Calculated properties

Ni4InSb12 in Im-3 / r2SCAN / first-neighbor distance r(Ni–Sb): 2.59 Å / first-neighbor distance r(In–Sb): 3.45 Å